Calculated properties

Crystal, Space group, Method, Computed energy gap [eV], measured
Co2OCl2, Fddd, r2SCAN+U+rVV10, 2.79, -
tetragonal ScZn12, "I4/mmm, no. 139", DFT-PBE, 0.00, -
monoclinic K2Zn3InAs4, "Cm, no. 8", r2SCAN+rVV10, 0.00, -
cubic Co13Ni10B6, "Fm-3m, no. 225", DFT (r2SCAN), 0.00, -
tetragonal RbAgO, "I4/mmm, no. 139", r2SCAN+rVV10, 1.84, -
orthorhombic K2Sr(O2)2, "Ibam, no. 72", DD-r2SCANH with spin-orbit coupling, 6.87, -
cubic silver selenide, "Fd-3m, no. 227", hybrid DFT (HSE06), 3.41, "Ag2Se (phase not stated): band gap = 0.15 eV (298 K, direct)"
rhombohedral NiMnS2, "R-3m, no. 166", hybrid DFT (HSE06), 1.58, -